Simulation summary

formula & space group & case & method & result \\
\hline
cobalt carbodiimide & P6$_{3}$/mmc & (0001) in-plane biaxial strain of -3% & PET-OMAD-S (machine-learned potential) & strain energy 9.913 meV atom⁻¹; direction-averaged in-plane stress σ$_{ip}$ (positive for tension) -6.398 GPa \\
B-vanadium(V) oxide & - & +3% shear deformation between [001] and [010] & PET-MAD-S 1.6+D3(BJ) (machine-learned potential) & strain energy 1.458 meV atom⁻¹; shearing stress (τ) 1.476 GPa \\
cubic cadmium selenide & F-43m & (111) in-plane biaxial strain of +1.5% & WC & strain energy 3.174 meV atom⁻¹; direction-averaged in-plane stress σ$_{ip}$ (positive for tension) 1.234 GPa \\
Cu$_{3}$SbS$_{4}$ & P-43m & uniaxially strained by -1.2% along [111] & PET-OMat-S (machine-learned potential) & strain energy 0.659 meV atom⁻¹; applied uniaxial stress (σ > 0 for tension) -0.894 GPa \\
K$_{2}$Ag$_{2}$ThS$_{4}$ & C2/m & uniaxially strained by +1.6% along [100] & optB88-vdW & strain energy 1.277 meV atom⁻¹; applied uniaxial stress (σ > 0 for tension) 1.079 GPa \\
MgYAuGa & F-43m & uniaxially strained by -1% along [110] & r²SCAN+SOC & strain energy 0.529 meV atom⁻¹; applied uniaxial stress (σ > 0 for tension) -0.824 GPa \\
MgZn3Se3Te & P3m1 & -0.5% biaxial strain in the (11-20) plane & PBEsol & strain energy 0.364 meV atom⁻¹; direction-averaged in-plane stress σ$_{ip}$ (positive for tension) -0.472 GPa \\
ordered Ga$_{0.75}$Al$_{0.25}$P$_{0.5}$Sb$_{0.5}$ & Cmm2 & uniaxially strained by +4.5% along [001] & r2SCAN & strain energy 12.85 meV atom⁻¹; applied uniaxial stress (σ > 0 for tension) 3.876 GPa \\
wolframite-type gallium tantalate & - & uniaxially strained by -0.5% along [100] & r2SCAN & strain energy 0.173 meV atom⁻¹; applied uniaxial stress (σ > 0 for tension) -1.038 GPa \\
ordered Sn$_{0.5}$Si$_{0.5}$O$_{2}$ & Cmmm & uniaxially strained by -1% along [001] & PBEsol & strain energy 1.231 meV atom⁻¹; applied uniaxial stress (σ > 0 for tension) -3.789 GPa \\
stannite Cu2ZnGeS4 & I-42m & +2.4% uniaxial strain along [001] & r2SCAN & strain energy 2.118 meV atom⁻¹; applied uniaxial stress (σ > 0 for tension) 1.564 GPa \\
SnSi$_{2}$ & I4$_{1}$/amd & (110) in-plane biaxial strain of +0.8% & PET-MAD-S 1.6 (machine-learned potential) & strain energy 1.048 meV atom⁻¹; direction-averaged in-plane stress σ$_{ip}$ (positive for tension) 0.835 GPa \\